Simulation summary

amorphous gallium-zinc oxide (5:1 Ga:Zn), O atom (bonded to 3 Ga; 3.12 Å from the defect) at an O vacancy (charge 0; the missing O was bonded to 3 Ga and 1 Zn; nearest metals Ga at 1.4 Å, Ga at 1.8 Å, Zn at 2.6 Å, Ga at 2.8 Å and Ga at 3.5 Å)
functional: r2SCAN
remark: not checked against measurements; a learned potential made the glass; includes a lasting rearrangement of the glass; with the core hole its sign may differ
initial-state ΔBE(O 1s) vs. the O mean in the defect-free film: -0.69 eV
initial-state O 1s core-level shift (CLS) from the same atom's binding energy in the pristine structure: -0.35 eV

non-crystalline In–Ga–Zn oxide with [In]:[Ga]:[Zn] = 2:1:3, O atom (bonded to 3 In and 1 Zn; 3.41 Å from the defect) at an O vacancy holding one H (charge +1; as H on metal; the missing O was bonded to 2 In and 2 Zn; nearest metals Zn at 2.0 Å, In at 2.3 Å, In at 2.3 Å, Zn at 3.0 Å and Zn at 3.1 Å)
functional: r2SCAN
remark: not checked against measurements; a learned potential made the glass; without the cell's charged background, about 0.2 eV higher per unit of positive charge; with the core hole its sign may differ
initial-state ΔBE(O 1s) vs. the O mean in the defect-free film: 0.08 eV
initial-state O 1s core-level shift (CLS) from the same atom's binding energy in the pristine structure: 0.14 eV

amorphous gallium-zinc oxide (1:2 Ga:Zn), O atom (bonded to 2 Ga and 1 Zn; 3.18 Å from the defect) at interstitial H (charge -1; as a hydroxyl; nearest metals Zn at 2.4 Å, Zn at 2.6 Å, Zn at 2.6 Å, Zn at 2.6 Å and Zn at 2.7 Å)
functional: r2SCAN
remark: not checked against measurements; a learned potential made the glass; metals trap two of the electrons, and in HSE06 such forms are almost never as stable as charge +1; includes a lasting rearrangement of the glass; without the cell's charged background, about 0.2 eV higher per unit of positive charge; with the core hole its sign may differ
initial-state ΔBE(O 1s) vs. the O mean in the defect-free film: -0.20 eV
initial-state O 1s core-level shift (CLS) from the same atom's binding energy in the pristine structure: 0.06 eV

amorphous Ga-Zn oxide (Ga:Zn = 2:1), O atom (neighbours Ga at 1.93 Å (which has 5 O), Zn at 1.97 Å (4 O), Ga at 1.98 Å (4 O), Zn at 2.08 Å (4 O); 2.44 Å from the defect) at interstitial H (charge -1; as H on metal; nearest metals Zn at 1.7 Å, Ga at 1.7 Å, Ga at 2.8 Å, Ga at 3.0 Å and Ga at 3.4 Å)
functional: r2SCAN
remark: not checked against measurements; a learned potential made the glass; usually not the lowest form at this charge; without the cell's charged background, about 0.2 eV higher per unit of positive charge; with the core hole its sign may differ
initial-state ΔBE(O 1s) vs. the O mean in the defect-free film: -0.08 eV
initial-state O 1s core-level shift (CLS) from the same atom's binding energy in the pristine structure: -0.37 eV

amorphous indium-zinc oxide (5:1 In:Zn), O atom (bonded to 3 In and 1 Zn; to 2 In and 1 Zn without the defect; 3.18 Å from the defect) at interstitial H (charge -1; as a hydroxyl; nearest metals Zn at 2.5 Å, In at 2.7 Å, In at 2.9 Å, In at 2.9 Å and In at 3.1 Å)
functional: r2SCAN
remark: not checked against measurements; a learned potential made the glass; it may ionize in a larger cell; metals trap two of the electrons, and in HSE06 such forms are almost never as stable as charge +1; includes a lasting rearrangement of the glass; without the cell's charged background, about 0.2 eV higher per unit of positive charge; with the core hole its sign may differ
initial-state ΔBE(O 1s) vs. the O mean in the defect-free film: 0.04 eV
initial-state O 1s core-level shift (CLS) from the same atom's binding energy in the pristine structure: 0.26 eV

amorphous indium-gallium oxide (3:1 In:Ga), O atom (bonded to 3 In; 3.93 Å from the defect) at interstitial H (charge -1; as a hydroxyl; nearest metals In at 2.5 Å, In at 2.5 Å, In at 2.8 Å, In at 3.0 Å and In at 3.3 Å)
functional: r2SCAN
remark: not checked against measurements; a learned potential made the glass; it may ionize in a larger cell; metals trap two of the electrons, and in HSE06 such forms are almost never as stable as charge +1; includes a lasting rearrangement of the glass; without the cell's charged background, about 0.2 eV higher per unit of positive charge; with the core hole its sign may differ
initial-state ΔBE(O 1s) vs. the O mean in the defect-free film: -0.76 eV
initial-state O 1s core-level shift (CLS) from the same atom's binding energy in the pristine structure: 0.00 eV

amorphous In-Ga oxide (In:Ga = 1:5), O atom (bonded to 3 Ga; 2.67 Å from the defect) at an O vacancy (charge +2; the missing O was bonded to 3 Ga; nearest metals Ga at 2.2 Å, Ga at 2.3 Å, Ga at 2.3 Å, Ga at 3.4 Å and In at 3.4 Å)
functional: r2SCAN
remark: not checked against measurements; a learned potential made the glass; without the cell's charged background, about 0.2 eV higher per unit of positive charge; with the core hole its sign may differ
initial-state ΔBE(O 1s) vs. the O mean in the defect-free film: 1.05 eV
initial-state O 1s core-level shift (CLS) from the same atom's binding energy in the pristine structure: 0.45 eV

non-crystalline In–Ga–Zn oxide with [In]:[Ga]:[Zn] = 1:3:2, O atom (bonded to 2 Ga and 1 Zn; 3.08 Å from the defect) at an O vacancy with one H 3.8 Å away (charge -1; as H on metal; the missing O was bonded to 3 Ga; the metals nearest to the vacant site are Ga at 1.4 Å, In at 2.1 Å, Zn at 2.4 Å, Ga at 3.3 Å and Ga at 3.4 Å)
functional: r2SCAN
remark: not checked against measurements; a learned potential made the glass; metals trap two of the electrons, and in HSE06 such forms are almost never as stable as charge +1; without the cell's charged background, about 0.2 eV higher per unit of positive charge; with the core hole its sign may differ
initial-state ΔBE(O 1s) vs. the O mean in the defect-free film: 0.03 eV
initial-state O 1s core-level shift (CLS) from the same atom's binding energy in the pristine structure: 0.01 eV

amorphous In-Ga-Zn oxide (In:Ga:Zn = 1:3:6), O atom (neighbours Zn at 1.94 Å (which has 3 O), Ga at 1.94 Å (4 O), Ga at 1.97 Å (4 O), Zn at 2.37 Å (4 O); 2.0 Å from the defect) at an O vacancy (charge +2; the missing O was bonded to 2 Ga and 1 Zn; nearest metals Ga at 1.6 Å, Ga at 2.0 Å, Zn at 2.4 Å, Ga at 3.3 Å and Zn at 3.3 Å)
functional: r2SCAN
remark: not checked against measurements; a learned potential made the glass; includes a lasting rearrangement of the glass; without the cell's charged background, about 0.2 eV higher per unit of positive charge; with the core hole its sign may differ
initial-state ΔBE(O 1s) vs. the O mean in the defect-free film: 1.09 eV
initial-state O 1s core-level shift (CLS) from the same atom's binding energy in the pristine structure: 1.58 eV

amorphous In-Zn oxide (In:Zn = 1:5), O atom (bonded to 4 Zn; 3.82 Å from the defect) at interstitial H (charge -1; as a hydroxyl; nearest metals Zn at 2.3 Å, Zn at 2.5 Å, Zn at 2.5 Å, Zn at 2.5 Å and In at 2.8 Å)
functional: r2SCAN
remark: not checked against measurements; a learned potential made the glass; it may ionize in a larger cell; metals trap two of the electrons, and in HSE06 such forms are almost never as stable as charge +1; includes a lasting rearrangement of the glass; without the cell's charged background, about 0.2 eV higher per unit of positive charge; with the core hole its sign may differ
initial-state ΔBE(O 1s) vs. the O mean in the defect-free film: -0.24 eV
initial-state O 1s core-level shift (CLS) from the same atom's binding energy in the pristine structure: -0.01 eV

amorphous InGaZnO4 (a-InGaZnO4), O atom (bonded to 2 Ga and 1 Zn; 2.82 Å from the defect) at an O vacancy holding one H (charge -1; as H on metal; the missing O was bonded to 1 Ga and 3 Zn; nearest metals Zn at 1.6 Å, Zn at 1.8 Å, Ga at 1.9 Å, Zn at 2.0 Å and In at 3.4 Å)
functional: r2SCAN
remark: not checked against measurements; a learned potential made the glass; metals trap two of the electrons, and in HSE06 such forms are almost never as stable as charge +1; without the cell's charged background, about 0.2 eV higher per unit of positive charge; with the core hole its sign may differ
initial-state ΔBE(O 1s) vs. the O mean in the defect-free film: 0.15 eV
initial-state O 1s core-level shift (CLS) from the same atom's binding energy in the pristine structure: 0.05 eV

amorphous indium-zinc oxide (2:1 In:Zn), O atom (bonded to 2 In and 2 Zn; to 1 In and 3 Zn without the defect; 3.07 Å from the defect) at interstitial H (charge -1; as a hydroxyl; nearest metals Zn at 2.5 Å, Zn at 2.7 Å, In at 2.7 Å, In at 3.0 Å and In at 3.0 Å)
functional: r2SCAN
remark: not checked against measurements; a learned potential made the glass; the structure isn't a minimum in HSE06; it may ionize in a larger cell; metals trap two of the electrons, and in HSE06 such forms are almost never as stable as charge +1; includes a lasting rearrangement of the glass; without the cell's charged background, about 0.2 eV higher per unit of positive charge; with the core hole its sign may differ
initial-state ΔBE(O 1s) vs. the O mean in the defect-free film: -0.10 eV
initial-state O 1s core-level shift (CLS) from the same atom's binding energy in the pristine structure: -0.05 eV